Within transition-state theory on ωB97M-V//r2SCAN+rVV10, the reaction O-Mo(NtBu)2(NMe2)* + H2O → O-Mo(NtBu)2(OH)* + HNMe2 (co-reactant's ligand exchange; following O-H* + Mo(NtBu)2(NMe2)2 → O-Mo(NtBu)2(NMe2)* + HNMe2; the grafted Mo is bonded to one O of the surface) on hydroxylated α-cristobalite SiO2(101) with 4.9 single silanols per nm² (periodic surface cell, 1.63 nm²) (remark: r2SCAN+rVV10 missed its lab check on barriers; the products lie above the transition state) is found to have a log10 of the reaction rate per free site in s⁻¹ from the gas at 1 Torr and 100 °C of 2.7, a log10 of the reaction rate per free site in s⁻¹ from the gas at 1 Torr and 200 °C of 2.3, a log10 of the reaction rate per free site in s⁻¹ from the gas at 1 Torr and 300 °C of 2.1, a log10 of the reaction rate per free site in s⁻¹ from the gas at 1 Torr and 400 °C of 2.0, a log10 of the rate constant in s⁻¹ from the adsorbed state at 100 °C of 5.5 and a log10 of the rate constant in s⁻¹ from the adsorbed state at 200 °C of 6.8. A Ga atom (bonded to 5 O; 3.90 Å from the defect) at interstitial H (charge -1; as a hydroxyl; nearest metals In at 2.5 Å, In at 2.7 Å, Ga at 2.9 Å, In at 3.0 Å and Ga at 3.0 Å) in a-InGaZnO4 at a low density of 5.53 g/cm³ was studied in DFT-r2SCAN (remark: not checked against measurements; a learned potential made the glass; it may ionize in a larger cell; metals trap two of the electrons, and in HSE06 such forms are almost never as stable as charge +1; without the cell's charged background, about 0.2 eV higher per unit of positive charge; with the core hole its sign may differ), where its Ga 1s binding energy shift in the initial-state approximation, relative to the Ga mean in the pristine film equals 0.00 eV and its ΔEB(Ga 1s, initial state) with respect to the same site in the defect-free cell equals 0.10 eV.